A substitutional Na impurity at the Ga site in monoclinic gallium(III) oxide (neutral defects on octahedrally coordinated Ga sites at 1×10²⁰ cm⁻³, orientation-averaged) was studied in HSE06 (partly with r2SCAN force constants) + T-matrix and Boltzmann transport (remark: the same calculation in r2SCAN missed its lab check; rough, as an atom is too loosely held to be harmonic), where its κ_lat at 300 K with the defects modeled as pure mass disorder equals 15.8 W/m·K and its lattice thermal conductivity κL at 300 K including only the force-constant perturbation of the defect equals 9.75 W/m·K.
Within DFT-HSE06, a Si atom (bonded to 1 H at 1.58 Å and 3 Si at 2.35 to 2.39 Å; bonded to the added H; 1.9 Å into the Si from the Si/SiO2 interface at the channel's upper face) at interstitial H (charge +1; 0.9 Å into the Si from the Si/SiO2 interface at the channel's upper face) in a stack of ZrO2 on Si(001) with an interfacial SiO2 layer (remark: one small model of the interface) is found to have a q_Si (IAO, ground state) of 0.12 e.
Within r2SCAN+rVV10 on rescaled r2SCAN geometries, O bound to the Nb vacancy in Nb2N (diniobium nitride) [P-31m, no. 162] (remark: not checked against measurements) is found to have a common logarithm of the vacancy content per matrix atom that puts half of the O in O–vacancy complexes at 100 °C of -16.7, a common logarithm of the vacancy content per matrix atom that puts half of the O in O–vacancy complexes at 400 °C of -9.7 and a common logarithm of the vacancy content per matrix atom that puts half of the O in O–vacancy complexes at 800 °C of -6.4.
The reaction Zr-O + H2S → Zr-SH + H-O of one molecule with one Zr-O bond in ZrO2 in non-crystalline form (one bond chosen for a low-lying TS, d(Zr–O) = 2.01 Å, ∠Zr–O–Zr = 99° and 151° from this bond, 6 O on the attacked Zr, 3 Zr on the leaving O) was studied in r2SCAN+rVV10 (remark: a learned potential made the glass; other bonds change too), where its zero-point shift in the energy of the molecular precursor state at the bond (free gas and empty glass as reference) equals 0.11 eV.
An O atom (neighbours In at 2.05 Å (which has 5 O), Zn at 2.05 Å (4 O), In at 2.08 Å (5 O); 2.72 Å from the defect) at an O vacancy with one H 3.7 Å away (charge -1; as H on metal; the missing O was bonded to 1 In and 2 Zn; the metals nearest to the vacant site are Zn at 1.7 Å, In at 1.8 Å, Zn at 1.8 Å, Zn at 3.0 Å and In at 3.4 Å) in amorphous In-Zn oxide (In:Zn = 2:1) was studied in r2SCAN ΔSCF (remark: not checked against measurements; a learned potential made the glass; it may ionize in a larger cell; metals trap two of the electrons, and in HSE06 such forms are almost never as stable as charge +1; without the cell's charged background, about 0.2 eV higher per unit of positive charge), where its ΔEB(O 1s) with respect to the pristine-film O average equals -0.29 eV.
Within transition-state theory on r2SCAN+rVV10, one Na adatom on H/Ge(100)-(2×1) with H–Ge–Ge–H dimers (remark: this method missed its lab check on barriers; it lies within the top layers, so is no ordinary adatom; may depend on the cell and k-mesh; only a scale, as the barrier is under 3 kT) is found to have a per-path rate constant for hopping in the lowest-barrier direction at 25 °C of 6.8e+11 s⁻¹, a per-path rate constant for hopping in the lowest-barrier direction at 100 °C of 8.7e+11 s⁻¹, a per-path rate constant for hopping in the lowest-barrier direction at 250 °C of 1.2e+12 s⁻¹ and a per-path rate constant for hopping in the lowest-barrier direction at 400 °C of 1.4e+12 s⁻¹.
Within r2SCAN ΔSCF on r2SCAN+rVV10 geometries, a C atom (bonded to 3 H and C; one of 3 alike) of intact adsorbed GaEt3 on Si(100)-(2×1) with every dimer capped by one NH2 and one H, the NH2 groups aligned on one side of the row (surface concentration Γ = 0.85 nm⁻²) (remark: its lab check passed, but had no case like this) is found to have a C 1s core ionization energy (relative to the vacuum level of the surface with no adsorbate, calibrated using one experimental peak) of 288.48 eV.
Within r2SCAN ΔSCF on HSE06 geometries, an added F atom (bonded to 1 Si at 1.69 Å and 1 Ga at 2.06 Å with an angle of 120°; 1.0 Å into the amorphous SiO2 from the interface at the Ga face (0001) of GaN) at an O vacancy with added 2 F (charge 0; 0.9 Å into the amorphous SiO2 from the interface at the Ga face (0001) of GaN) in a stack of SiO2/GaN structure with polar interfaces (remark: atoms' shifts narrowly missed their lab check; one small model of the interface) is found to have a F 1s line position on the binding-energy scale (GaN VBM at zero, calibrated to one measured line) of 685.21 eV.
BH3* + F* → BH2* + HF* on Rh(111) (11.9 F/nm² precoverage) (A = 1.01 nm²) was studied in harmonic transition-state theory on r2SCAN+rVV10//rev-vdW-DF2 (remark: the same calculation in rev-vdW-DF2 missed its lab check on clean surfaces' barriers; only an estimate, as no saddle converged; the slab's lower magnetic state isn't used), where its 200 °C forward rate constant per site at unit coverages, log10(k/s⁻¹) equals 7.7, its 300 °C forward rate constant per site at unit coverages, log10(k/s⁻¹) equals 8.7 and its 400 °C forward rate constant per site at unit coverages, log10(k/s⁻¹) equals 9.4.
Within DFT-HSE06, a Ti-site vacancy in tetragonal STO [I4/mcm, no. 140] (net spin moment: 1 μB for charge -1, 0 μB for charge -2, metastable defect configuration for charge -1) (remark: one charge is never the lowest (negative U); depends on the cell's size; may include a distortion of the host itself; from an extrapolated curve; such values missed their lab check) is found to have a lattice relaxation energy in charge state -1, starting from the relaxed structure of charge state -2 of 1.38 eV and a S (q = -1, from the q = -2 geometry) of 39.
a bilayer of GaSe-type Ga2SSe (S-Ga-Ga-Se from the bottom) in AbbA BccB stacking (site order: bottom to top, uppercase = anion) was studied in rev-vdW-DF2 (remark: not checked against measurements; sensitive to the choice of valence shells), where its vertical distance between the nearest atomic planes of adjacent layers equals 3.163 angstrom.
A Hf atom (in Cl2Hf; bonded to 2 Cl, and to 3 O of the surface) of the adsorbed product of the step O-H* + O-HfCl3* → (O)2HfCl2* + HCl (earlier: HfCl4 binds at O-H and loses Cl as HCl) on hydroxyl-covered (0001) face of alpha-Al2O3 bearing 15.3 bridged OH groups per square nanometre (surface concentration Γ = 0.73 nm⁻²) was studied in r2SCAN on r2SCAN+rVV10 geometries (remark: the product may have lower forms), where its Bader charge on Hf in the ground state equals 2.52 e, its net Bader charge of the core-ionized hafnium atom, core-hole charge included equals 2.62 e and its adsorbate's uptake of Bader electrons in response to core ionisation (overstates the charge transfer) equals 0.55.
the reaction C2H2* → 2 CH* on Al-terminated θ-CuAl2(001) precovered with 5.5 N per nm² (A = 1.46 nm²) was studied in optB88-vdW//rev-vdW-DF2 (remark: the same calculation in rev-vdW-DF2 missed its lab check on clean surfaces' barriers; the surface itself rearranges; the barrier may be too high, as the path starts above the reactants' lowest state; the layer rearranges into a higher form than its reference, and a lower one may exist), where its reverse Ea relative to isolated adsorbed products equals 2.62 eV.
Within DFT-HSE06, interstitial Ir in wurtzite GaN [P63mc] (charge 0, spin 1/2, about Cs symmetry, nucleus: Ga with 4 N at 1.88 to 1.96 Å, 3.63 Å from the atom with the most spin, mean of 2 alike) (remark: the isotropic part lacks core polarization) is found to have a gallium-69 contact hyperfine constant of 0.55 MHz and a dipolar hyperfine coupling T(⁶⁹Ga) (A∥ = A_iso + 2T) of 3.14 MHz.
Within DFT-PBEsol, adsorbed H* on the (110) facet of NiAl (nickel monoaluminide) [Pm-3m, no. 221] (non-reconstructed (5 4 -1) slab, steps ∥ [1-11], 10.5 Å terraces, 9.9 Å of step per H atom) (remark: the same calculation in r2SCAN+rVV10 missed its lab check; the binding is too near zero to tell its sign) is found to have a step-edge binding energy Eb (most favourable terrace site to most favourable step site, positive for attraction to the step) of 0.05 eV, a step energy change Δβ per unit length (H moved from terrace to step) of -5 meV/Å, a log10 enrichment factor of the preferred step site over the preferred terrace site from dilute-limit Boltzmann statistics at 25 °C of 0.8, a log10 enrichment factor of the preferred step site over the preferred terrace site from dilute-limit Boltzmann statistics at 200 °C of 0.5 and a log10 enrichment factor of the preferred step site over the preferred terrace site from dilute-limit Boltzmann statistics at 400 °C of 0.3.
Within DFT-r2SCAN, a W atom (bonded to 1 H at 1.79 Å, 1 O at 2.27 Å and 7 W at 2.64 to 3.28 Å; bonded to the added H; in the electrode's outer plane that the polarization points towards) at interstitial H (1.4 Å outside the electrode's outer plane that the polarization points towards) in a stack of orthorhombic Hf0.5Zr0.5O2 between W(001) electrodes (remark: one small model of the interface) is found to have a Bader charge on W in the ground state of 0.29 e.
Within DFT-r2SCAN, migration of O vacancies along the (100) twin boundary in the monoclinic phase of HfO2 (charge state q = 0) (remark: this method missed its lab check; not relaxed in its magnetic state) is found to have a diffusion barrier along [001] of 1.79 eV, a minimum migration barrier over directions, relative to the bulk value of -0.16 eV and a migration barrier in the easiest direction minus the bulk's, plus the segregation energy of -0.14 eV.
Within r2SCAN molecular dynamics, one impact of a neutral 25 eV Xe atom on bare TiN(100) (incident along the normal, aimed at a point 0.1 Å from the highest Ti atom, on a line that passes 0.10 Å from Ti 0.2 Å below the top and 0.10 Å from N 2.2 Å below the top, slab at 0 K, depths below the host's highest atom, negative above it) (remark: one trajectory, not a mean) is found to have a lattice kinetic energy of the slab at time 1.3 fs of 0.00 eV, a lattice kinetic energy of the slab at time 11.6 fs of 0.00 eV, a lattice kinetic energy of the slab at time 22.3 fs of 0.00 eV, a lattice kinetic energy of the slab at time 33 fs of 0.01 eV, a lattice kinetic energy of the slab at time 44.1 fs of 0.38 eV and a lattice kinetic energy of the slab at time 51.8 fs of 4.11 eV.
the activated complex through which WH3Br2 and SiH4 exchange ligands in the gas phase to form WH4Br and SiH3Br (doublet pathway) was studied in ωB97X-D3(BJ), where its abs(ν_imag) equals 456 1/cm, its W–Si bond length (additional bond between the reactants) equals 2.60 angstrom, its MBO(W–Si) for the additional bond between reactants 1 and 2 equals 0.60, its H–Si bond length (additional bond between the reactants) equals 2.09 angstrom, its MBO(H–Si) for the additional bond between reactants 1 and 2 equals 0.16 and its overall charge on the first reactant's atoms by Hirshfeld (stockholder) partitioning equals 0.00 e.
the reaction COH* → OH* + C* on Al/Cu-terminated η2-CuAl(001) (axes b < c < a) was studied in RPBE//rev-vdW-DF2, where its transition-state energy relative to the adsorbed reactant equals 0.10 eV.
Within binary-encounter-Bethe (BEB) theory on G0W0 levels//ωB97X-D3(BJ), gaseous AlH(OSiMe3) (name: hydrido(trimethylsiloxo)aluminium) (remark: not checked against measurements) is found to have an electron-impact total ionization cross section (TICS) at 8 eV of 0.0105 Å², an electron-impact total ionization cross section (TICS) at 10 eV of 0.363 Å², an electron-impact total ionization cross section (TICS) at 12 eV of 0.993 Å², an electron-impact total ionization cross section (TICS) at 15 eV of 2.97 Å², an electron-impact total ionization cross section (TICS) at 20 eV of 7.40 Å² and an electron-impact total ionization cross section (TICS) at 30 eV of 13.3 Å².
the polar Pca2₁ phase of HfO2 with 6.25 cat.% Sr and compensating vacancies on 3.12% of O sites ((111) film under 0% biaxial strain, one quasirandom Hf30Sr2O62 supercell, lowest of the unconstrained polarization-reversal paths found, 32 f.u. reversed) was studied in HSE06 on r2SCAN+rVV10 geometries (remark: not checked against measurements), where its polarization reversal barrier equals 32.6 meV per formula unit.
Within ωB97M-V//r2SCAN+rVV10, the ligand transfer F* + AlCl(CH3)2 → Cl* + AlF(CH3)2, which hands Cl to a top Ni atom (originally bonded to 5 F) on NiF2(110) (1.20 nm² cell) (remark: not checked against measurements; the ligand ends on another atom) is found to have a ΔE_rxn (separated reactants → separated products) of -0.52 eV.
Within HSE06 ΔSCF on r2SCAN+rVV10 geometries, a surface O atom (bonded to H and Si, and to Hf of the adsorbate; donating an H bond to O; 0.1 Å above the adsorbate-free surface's top heavy atom) beside the adsorbed product of the step O-Hf(NEtMe)3* + O → O-HfO(NEtMe)2* + NEtMe (earlier: Hf(NEtMe)4 binds at O-H and loses NEtMe as HNEtMe) on silanol-terminated SiO2 (α-cristobalite, (101) face) with 4.9 single ≡Si–OH sites per nm² (surface concentration Γ = 0.61 nm⁻²) (remark: its lab check passed, but had no case like this; the product may have lower forms) is found to have an O 1s core ionization energy (relative to the vacuum level of the surface with no adsorbate, calibrated using one experimental peak) of 538.45 eV and a ΔEB(O 1s) relative to the substrate line of 0.50 eV.